SCAN+rVV10 predicts that HfTi₂Te₆ (P-31m, #162) has a density of states within about 0.2 eV of the Fermi level of 0.406 states/eV per atom.